DFT results

DFT (PBEsol) gives YPb₂VO₆ (Amm2) a lowest zone-center optical phonon frequency (negative if imaginary) of 47.62 cm⁻¹.
hybrid DFT (HSE06) gives the (112̄0) face of Si₃Ge₂Sn (P3m1) (6.0-Å-thick slab passivated with hydrogen) an electron affinity of 3.05 eV.
DFT (r2SCAN) gives a neutral Na self-interstitial in NaLaNi₄Si₂ (P6̄m2) (32 atoms/cell) a largest displacement of a host atom of 0.439 Å.
EAM (force field) predicts that the (111) face of nickel (Fm3̄m) (10.0 Å thick film) has a γ_surf of 1.44 J/m². In experiments on Ni (Fm-3m), the mean surface energy is 1.73 J/m².
DFT (PBEsol) predicts that the (001) face of ordered Hf₀.₅Ti₀.₅Si₂ (P2/c) (6.3 Å thick film) has a γ_surf of 2.31 J/m².
PET-MAD-S 1.6 (machine-learned potential) gives ordered HgSe₀.₇₅S₀.₂₅ (P4̄3m) a Hill-averaged shear modulus GH of 13.11 GPa, a polycrystalline Young's modulus (Hill) of 36.07 GPa, an enthalpy of mixing ΔH_mix from the F4̄3m end members HgSe and HgS of 3.530 meV/atom, a ν_VRH of 0.375, a polycrystalline longitudinal sound velocity of 2.921 km s⁻¹ and a shear sound speed (polycrystalline) of 1.304 km s⁻¹.
DFT (PBEsol) gives the (112̄0) face of silver aluminum disulfide (P3m1) (5.2 Å thick film) a γ_surf of 0.66 J/m².
DFT (PBE) gives neutral Pb on the Sn site in SnPb₃Te₄ (Pm3̄m) (supercell size: 32 atoms, reference: pure elements) (remark: doubtful: it includes the strain energy of another functional's geometry) an energy of formation of -0.20 eV.